Simulation summary

Calculations on Cu7LaO12 (space group No. 204) with r2SCAN yield a volume of 9.7 Å³ per atom.